HSE06 predicts that an O vacancy with added Cl near the interface of orthorhombic Hf0.5Zr0.5O2(100) on amorphous SiO2 (0.7 Å from interface 1, on the orthorhombic Hf₀.₅Zr₀.₅O₂ side) (remark: one site in one model; this method missed its lab check) has an isotropic Zr-91 hyperfine coupling constant of the atom with the largest spin density, charge state 0 of 84.0 MHz.